Calculated properties

compound & system & method & remark & result \\
\hline
α-AlF3(11-20) & ligand transfer F* + TiCl4 → Cl* + TiFCl3, which hands Cl to a top Al atom (originally bonded to 5 F), 1.39 nm² cell & transition-state theory on r²SCAN+rVV10 & this method missed its lab check on barriers; a higher saddle may lie on the way; a ligand has nearly transferred in the adsorbed state; a lower path may exist; the products lie above the transition state & log10 of the rate constant of crossing the barrier in s⁻¹ (from the adsorbed state, 150 °C) 7.4; log10 of the rate constant of crossing the barrier in s⁻¹ (from the adsorbed state, 250 °C) 8.2; log10 of the rate constant of crossing the barrier in s⁻¹ (from the adsorbed state, 350 °C) 8.8 \\
otherwise Cl-covered Si(001)-2×1 & reaction H2S(g) → SH* + H* (dissociative adsorption) at the two atoms of one dimer (bare Si and bare Si), 2.36 nm² cell & transition-state theory on rev-vdW-DF2//r²SCAN+rVV10 & r2SCAN+rVV10 missed its lab check on barriers & log10 of the rate constant of crossing the barrier in s⁻¹ (from the adsorbed state, 400 °C) 11.4; log10 of the rate constant of crossing the barrier in s⁻¹ (from the adsorbed state, 600 °C) 11.7; log10 of the rate constant of crossing the barrier in s⁻¹ (from the adsorbed state, 800 °C) 11.9; log10 of the rate constant of crossing the barrier in s⁻¹ (from the adsorbed state, 1000 °C) 12.0 \\
β-Si₃N₄ (0001) surface with NH₂ and NH densities of 6.0 and 6.0 nm⁻², respectively & reaction N-H* + SiMe3Cl → N-SiMe2Cl* + CH4 (first ligand exchange), 1.50 nm² slab cell & transition-state theory on r²SCAN+rVV10 & this method missed its lab check on barriers; a higher saddle may lie on the way & log10 of the rate constant of crossing the barrier in s⁻¹ (from the adsorbed state, 300 °C) -7.8; log10 of the rate constant of crossing the barrier in s⁻¹ (from the adsorbed state, 400 °C) -5.1 \\
hydroxylated wurtzite ZnO(0001), with 5.6 bridging OH per nm² & reaction O-H* + Hf(NMe2)4 → O-Hf(NMe2)3* + HNMe2 (first ligand exchange), 1.08 nm² cell & transition-state theory on RPBE//r²SCAN+rVV10 & r2SCAN+rVV10 missed its lab check on barriers; the polar slab has an unscreened field & log10 of the rate constant of crossing the barrier in s⁻¹ (from the adsorbed state, 100 °C) 10.7; log10 of the rate constant of crossing the barrier in s⁻¹ (from the adsorbed state, 200 °C) 11.1; log10 of the rate constant of crossing the barrier in s⁻¹ (from the adsorbed state, 300 °C) 11.4; log10 of the rate constant of crossing the barrier in s⁻¹ (from the adsorbed state, 400 °C) 11.5 \\
clean Si(001)-2×1 & reaction C2H4(g) → C2H4* (addition to dangling bonds; one C atom bonds to each site) at neighbouring atoms of two dimers in one row (bare Ge and bare Ge), 2.36 nm² cell & transition-state theory on HSE06-D3(BJ)//r²SCAN+rVV10 & r2SCAN+rVV10 missed its lab check on barriers; a state with two lone dangling bonds may have a lower, spin-polarized form & log10 of the rate constant of crossing the barrier in s⁻¹ (from the adsorbed state, 800 °C) 11.0; log10 of the rate constant of crossing the barrier in s⁻¹ (from the adsorbed state, 1000 °C) 11.2 \\
chlorinated monoclinic HfO2(-111), with 2.3 terminal Cl and 6.9 bridging Cl per nm² & etch step *HfCl2 + *O + HF(g) + HF(g) → *HfCl2-F + *O-H + HF(g) (HF splitting its H-F bond over HfCl2 and O, with a second HF as the proton's relay), at a site where one Hf atom starts bonded to O at 1.98, O at 2.03, O at 2.06, O at 2.17, O at 2.31, Cl at 2.42, Cl at 2.73 Å, 1.31 nm² cell & transition-state theory on rev-vdW-DF2//r²SCAN+rVV10 & not checked against measurements; a higher saddle may lie on the way; includes the strain of a crowded layer & log10 of the rate constant of crossing the barrier in s⁻¹ (from the adsorbed state, 25 °C) -10.7; log10 of the rate constant of crossing the barrier in s⁻¹ (from the adsorbed state, 250 °C) -1.7; log10 of the rate constant of crossing the barrier in s⁻¹ (from the adsorbed state, 600 °C) 3.0 \\
hexagonal La₂O₃(0001) hydroxylated to 10.0 OH/nm² & reaction O-H* + AlMe2(OiPr) → O-AlMe(OiPr)* + CH4 (first ligand exchange), 1.20 nm² slab cell & transition-state theory on RPBE//r²SCAN+rVV10 & r2SCAN+rVV10 missed its lab check on barriers; a higher saddle may lie on the way & log10 of the rate constant of crossing the barrier in s⁻¹ (from the adsorbed state, 100 °C) 2.7; log10 of the rate constant of crossing the barrier in s⁻¹ (from the adsorbed state, 200 °C) 4.8; log10 of the rate constant of crossing the barrier in s⁻¹ (from the adsorbed state, 300 °C) 6.1; log10 of the rate constant of crossing the barrier in s⁻¹ (from the adsorbed state, 400 °C) 7.0 \\
non-crystalline SiO₂ with 4.1 surface OH per nm² & reaction O-H* + AlCl3 → O-AlCl2* + HCl (first ligand exchange), 1.45 nm² slab cell & transition-state theory on RPBE//r²SCAN+rVV10 & r2SCAN+rVV10 missed its lab check on barriers; a lower path may exist; one patch of a glass that a learned potential made; the products lie above the transition state & log10 of the rate constant of crossing the barrier in s⁻¹ (from the adsorbed state, 100 °C) 3.0; log10 of the rate constant of crossing the barrier in s⁻¹ (from the adsorbed state, 200 °C) 4.9; log10 of the rate constant of crossing the barrier in s⁻¹ (from the adsorbed state, 300 °C) 6.1; log10 of the rate constant of crossing the barrier in s⁻¹ (from the adsorbed state, 400 °C) 6.9 \\
adsorbate-free Ir(111) & reaction OH* → O* + H* (ligand's decomposition on a metal; following H2O → OH* + H), 1.02 nm² slab cell & transition-state theory on RPBE//r²SCAN+rVV10 & - & log10 of the rate constant of crossing the barrier in s⁻¹ (100 °C) 2.1; log10 of the rate constant of crossing the barrier in s⁻¹ (200 °C) 4.4; log10 of the rate constant of crossing the barrier in s⁻¹ (300 °C) 5.9; log10 of the rate constant of crossing the barrier in s⁻¹ (400 °C) 7.0 \\
clean silicon (001) surface with a 2×1 reconstruction & reaction Te (adatom) + Si (top layer) → Te (top layer) + Si (adatom) (an adatom's exchange into the top layer), 2.36 nm² slab cell & transition-state theory on rev-vdW-DF2//r²SCAN+rVV10 & not checked against measurements; a structure isn't fully relaxed & log10 of the rate constant of crossing the barrier in s⁻¹ (400 °C) 0.0; log10 of the rate constant of crossing the barrier in s⁻¹ (600 °C) 3.0; log10 of the rate constant of crossing the barrier in s⁻¹ (800 °C) 4.9; log10 of the rate constant of crossing the barrier in s⁻¹ (1000 °C) 6.2 \\
uncovered TiN(100) surface & reaction HfCl3* → HfCl2* + Cl* (further dissociation; following HfCl4 → HfCl3* + Cl*; the grafted Hf is bonded to one N of the surface), 1.16 nm² slab cell & transition-state theory on RPBE//r²SCAN+rVV10 & not checked against measurements; a lower path may exist; its electronic state is in doubt & log10 of the rate constant of crossing the barrier in s⁻¹ (100 °C) -3.6; log10 of the rate constant of crossing the barrier in s⁻¹ (200 °C) -0.2; log10 of the rate constant of crossing the barrier in s⁻¹ (300 °C) 2.0; log10 of the rate constant of crossing the barrier in s⁻¹ (400 °C) 3.5 \\
α-Al₂O₃(0001), hydroxylated, 15.3 bridging OH groups/nm² & reaction O-H* + O-SiH2(NHtBu)* → (O)2SiH2* + tBuNH2 (later ligand exchange; following O-H* + SiH2(NHtBu)2 → O-SiH2(NHtBu)* + tBuNH2; the grafted Si is bonded to one O of the surface), 1.37 nm² slab cell & transition-state theory on r²SCAN+rVV10 & this method missed its lab check on barriers; a higher saddle may lie on the way & log10 of the rate constant of crossing the barrier in s⁻¹ (100 °C) 2.0; log10 of the rate constant of crossing the barrier in s⁻¹ (200 °C) 4.1; log10 of the rate constant of crossing the barrier in s⁻¹ (300 °C) 5.5; log10 of the rate constant of crossing the barrier in s⁻¹ (400 °C) 6.5 \\
clean Si(001)-(2×1) with one As substituted at the closest like top-layer site that is not bonded to the reaction site & reaction SiH3CH3(g) → SiH2CH3* + H* (dissociative adsorption) at the two atoms of one dimer (bare Si and bare Si), 2.36 nm² slab cell & transition-state theory on HSE06-D3(BJ)//r²SCAN+rVV10 & r2SCAN+rVV10 missed its lab check on barriers & log10 of the rate constant of crossing the barrier in s⁻¹ (from the adsorbed state, 800 °C) 10.9; log10 of the rate constant of crossing the barrier in s⁻¹ (from the adsorbed state, 1000 °C) 11.1 \\
otherwise adsorbate-free β2(2×4) GaAs(001) & reaction Ga(CH3)2* → GaCH3* + CH3* (decomposition of an adsorbed fragment; the group's CH3 moves to a surface Ga atom that is two bonds from its site, and its Ga atom bonds to a surface As atom that is bonded to its site) at a threefold atom at the trench's edge and the dimer atom that it bears (Ga-CH3 and As-Ga(CH3)2), 2.55 nm² slab cell & transition-state theory on ωB97M-V//r²SCAN+rVV10 & r2SCAN+rVV10 missed its lab check on barriers; the surface rearranged as it relaxed & log10 of the rate constant of crossing the barrier in s⁻¹ (400 °C) 2.8; log10 of the rate constant of crossing the barrier in s⁻¹ (550 °C) 4.6; log10 of the rate constant of crossing the barrier in s⁻¹ (700 °C) 5.8 \\
otherwise adsorbate-free AlN(101̄0) surface & reaction H* + H* → H2(g) (recombinative desorption) at two bonded surface atoms (Al-H and N-H), 1.23 nm² slab cell & transition-state theory on rev-vdW-DF2//r²SCAN+rVV10 & r2SCAN+rVV10 missed its lab check on barriers & log10 of the rate constant of crossing the barrier in s⁻¹ (1100 °C) 7.0; log10 of the rate constant of crossing the barrier in s⁻¹ (1350 °C) 8.0; log10 of the rate constant of crossing the barrier in s⁻¹ (1600 °C) 8.7 \\
H-passivated Si₀.₇₅Ge₀.₂₅(001) with a 2×1 reconstruction & reaction H* + H* → H2(g) (recombinative desorption) at the two atoms of one dimer (Si-H and Si-H), 2.41 nm² slab cell & transition-state theory on r²SCAN+rVV10 & this method missed its lab check on barriers; one random arrangement of the alloy & log10 of the rate constant of crossing the barrier in s⁻¹ (400 °C) -6.1; log10 of the rate constant of crossing the barrier in s⁻¹ (600 °C) -1.6; log10 of the rate constant of crossing the barrier in s⁻¹ (800 °C) 1.2; log10 of the rate constant of crossing the barrier in s⁻¹ (1000 °C) 3.1 \\
non-crystalline InGaZnO₄ with 6.9 surface OH per nm² & reaction O-TiCl3* + H2O → O-TiCl2(OH)* + HCl (co-reactant's ligand exchange; following O-H* + TiCl4 → O-TiCl3* + HCl; the grafted Ti is bonded to one O and one OH of the surface), 1.16 nm² slab cell & transition-state theory on ωB97M-V//r²SCAN+rVV10 & r2SCAN+rVV10 missed its lab check on barriers; one patch of a glass that a learned potential made; the products lie above the transition state & log10 of the rate constant of crossing the barrier in s⁻¹ (from the adsorbed state, 300 °C) 7.3; log10 of the rate constant of crossing the barrier in s⁻¹ (from the adsorbed state, 400 °C) 8.2 \\
bare Co(0001) & reaction MoCl5 → MoCl4* + Cl* (dissociative adsorption), 0.84 nm² cell & transition-state theory on r²SCAN+rVV10 & this method missed its lab check on barriers; a higher saddle may lie on the way; a lower path may exist; the saddle covers only a later part of the step; the saddle may be that of another motion & log10 of the rate constant of crossing the barrier in s⁻¹ (from the start of the path, 100 °C) 11.8; log10 of the rate constant of crossing the barrier in s⁻¹ (from the start of the path, 200 °C) 11.9; log10 of the rate constant of crossing the barrier in s⁻¹ (from the start of the path, 300 °C) 12.0; log10 of the rate constant of crossing the barrier in s⁻¹ (from the start of the path, 400 °C) 12.1 \\
Ag(111) bearing 0.9 terrace Br per nm² & etch step *Ag + *Br → AgBr(g) (the Ag is an adatom, and takes Br from the terrace), lateral cell area of 1.15 nm² & transition-state theory on rev-vdW-DF2//r²SCAN+rVV10 & not checked against measurements; the products lie above the transition state; the saddle may be that of another motion & log10 of the rate constant of crossing the barrier in s⁻¹ (25 °C) 11.2; log10 of the rate constant of crossing the barrier in s⁻¹ (250 °C) 11.7; log10 of the rate constant of crossing the barrier in s⁻¹ (600 °C) 11.9 \\
bare InN(101̄0) surface & reaction NH3(g) → NH2* + H* (dissociative adsorption; NH2 goes to the In atom and H to the N atom) at two bonded surface atoms (bare In and bare N), 1.61 nm² slab cell & transition-state theory on RPBE//r²SCAN+rVV10 & r2SCAN+rVV10 missed its lab check on barriers & log10 of the rate constant of crossing the barrier in s⁻¹ (from the adsorbed state, 400 °C) 8.5; log10 of the rate constant of crossing the barrier in s⁻¹ (from the adsorbed state, 550 °C) 9.3; log10 of the rate constant of crossing the barrier in s⁻¹ (from the adsorbed state, 700 °C) 10.0 \\
bare AlAs(110) surface & reaction In (adatom) + Al (top layer) → In (top layer) + Al (adatom) (an adatom's exchange into the top layer), 1.36 nm² slab cell & transition-state theory on HSE06-D3(BJ)//r²SCAN+rVV10 & not checked against measurements & log10 of the rate constant of crossing the barrier in s⁻¹ (400 °C) 0.0; log10 of the rate constant of crossing the barrier in s⁻¹ (550 °C) 2.3; log10 of the rate constant of crossing the barrier in s⁻¹ (700 °C) 4.0 \\
otherwise H-passivated Ge(110) surface & reaction CH3* + H* → CH4(g) (recombinative desorption) at two bonded surface atoms (Ge-CH3 and Ge-H), 1.36 nm² slab cell & transition-state theory on HSE06-D3(BJ)//r²SCAN+rVV10 with a ωB97M-V cluster correction & r2SCAN+rVV10 missed its lab check on barriers; a higher saddle may lie on the way; the surface rearranged as it relaxed & log10 of the rate constant of crossing the barrier in s⁻¹ (300 °C) -11.1; log10 of the rate constant of crossing the barrier in s⁻¹ (400 °C) -7.5; log10 of the rate constant of crossing the barrier in s⁻¹ (500 °C) -4.8 \\
zinc-blende ZnS(110), with one H2S for each top Zn, a third of them split into SH and H & reaction S-H* + MoO2Cl2 → S-MoO2Cl* + HCl (first ligand exchange), 1.22 nm² cell & transition-state theory on rev-vdW-DF2//r²SCAN+rVV10 & r2SCAN+rVV10 missed its lab check on barriers; the reference surface relaxed to a lower form & log10 of the rate constant of crossing the barrier in s⁻¹ (from the adsorbed state, 300 °C) 7.0; log10 of the rate constant of crossing the barrier in s⁻¹ (from the adsorbed state, 400 °C) 7.8 \\
hydroxylated bixbyite In₂O₃(111) surface with a bridging OH density of 3.4 nm⁻² & reaction O-H* + O-InMe2* → (O)2InMe* + CH4 (later ligand exchange; following O-H* + InMe3 → O-InMe2* + CH4; the grafted In is bonded to one O and one OH of the surface), 1.78 nm² slab cell & transition-state theory on HSE06-D3(BJ)//r²SCAN+rVV10 & r2SCAN+rVV10 missed its lab check on barriers; a lower path may exist & log10 of the rate constant of crossing the barrier in s⁻¹ (100 °C) -6.3; log10 of the rate constant of crossing the barrier in s⁻¹ (200 °C) -2.2; log10 of the rate constant of crossing the barrier in s⁻¹ (300 °C) 0.5; log10 of the rate constant of crossing the barrier in s⁻¹ (400 °C) 2.4 \\
bare Au(111) & reaction MoCl5 → MoCl4* + Cl* (dissociative adsorption), 1.16 nm² cell & transition-state theory on rev-vdW-DF2//r²SCAN+rVV10 & r2SCAN+rVV10 missed its lab check on barriers & log10 of the rate constant of crossing the barrier in s⁻¹ (from the adsorbed state, 100 °C) 7.1; log10 of the rate constant of crossing the barrier in s⁻¹ (from the adsorbed state, 200 °C) 8.2; log10 of the rate constant of crossing the barrier in s⁻¹ (from the adsorbed state, 300 °C) 9.0; log10 of the rate constant of crossing the barrier in s⁻¹ (from the adsorbed state, 400 °C) 9.5 \\
clean silicon (001) surface with a 2×1 reconstruction & reaction PH3(g) → PH2* + H* (dissociative adsorption; PH2 goes to the Si atom and H to the Ga atom) at the two atoms of one dimer (bare Si and bare Ga), 2.36 nm² slab cell & transition-state theory on HSE06-D3(BJ)//r²SCAN+rVV10 & r2SCAN+rVV10 missed its lab check on barriers; the adsorbed state is at another site & log10 of the rate constant of crossing the barrier in s⁻¹ (from the adsorbed state, 400 °C) 3.9; log10 of the rate constant of crossing the barrier in s⁻¹ (from the adsorbed state, 600 °C) 5.9; log10 of the rate constant of crossing the barrier in s⁻¹ (from the adsorbed state, 800 °C) 7.2; log10 of the rate constant of crossing the barrier in s⁻¹ (from the adsorbed state, 1000 °C) 8.1 \\
otherwise H-covered GaN(0001) & reaction SiH2(g) + NH2* → NH(SiH3)* (insertion in a surface bond) at a surface Ga atom, H on three top atoms in four, a neighbouring Ga bears H, 1.05 nm² cell & transition-state theory on rev-vdW-DF2//r²SCAN+rVV10 & not checked against measurements; a higher saddle may lie on the way; the surface rearranged as it relaxed & log10 of the rate constant of crossing the barrier in s⁻¹ (from the adsorbed state, 700 °C) -1.0; log10 of the rate constant of crossing the barrier in s⁻¹ (from the adsorbed state, 900 °C) 1.6; log10 of the rate constant of crossing the barrier in s⁻¹ (from the adsorbed state, 1100 °C) 3.5 \\
hydrogen-passivated (2×1) reconstruction of the silicon (001) surface, outside the reaction site & reaction SiH2Cl2(g) → SiH2Cl* + Cl* (dissociative adsorption; SiH2Cl goes to the C atom and Cl to the Si atom) at the two atoms of one dimer (bare Si and bare C), 2.36 nm² slab cell & transition-state theory on rev-vdW-DF2//r²SCAN+rVV10 & r2SCAN+rVV10 missed its lab check on barriers & log10 of the rate constant of crossing the barrier in s⁻¹ (from the adsorbed state, 800 °C) 11.6; log10 of the rate constant of crossing the barrier in s⁻¹ (from the adsorbed state, 1000 °C) 11.6 \\
ZrF₄ (β polymorph), (100) surface & ligand transfer F* + AlCl(CH3)2 → CH3* + AlFCl(CH3), which hands CH3 to a top Zr atom (originally bonded to 6 F), lateral cell area of 1.54 nm² & transition-state theory on ωB97M-V//r²SCAN+rVV10 & r2SCAN+rVV10 missed its lab check on barriers; a higher saddle may lie on the way; the barrier may be largely the molecule's release from another site; the products lie above the transition state & log10 of the rate constant of crossing the barrier in s⁻¹ (from the adsorbed state, 150 °C) 1.9; log10 of the rate constant of crossing the barrier in s⁻¹ (from the adsorbed state, 250 °C) 3.9; log10 of the rate constant of crossing the barrier in s⁻¹ (from the adsorbed state, 350 °C) 5.3 \\